First-principles data

Crystal & Space group & System & Theory & Result \\
\hline
ordered Mg0.5Hg0.5Te & Cm & - & r²SCAN & volume 35 Å³/atom \\
ScAsSe3 & P21/m & - & WC & heat of formation -0.9 eV atom⁻¹ \\
ClTeV & C2/m & - & rVV10 & theoretical density 5.235 g/cm³; ⟨d_NN⟩ 2.548 Å; a 14.22 Å; lattice parameter b 3.334 Å; cell parameter along the c axis 5.975 Å; conventional-cell β 106.6 degrees \\
CGe4 & R3m & under biaxial strain of +2% in the (0001) plane & r²SCAN & lowest zone-center optical phonon frequency (negative if imaginary) 54.13 1/cm \\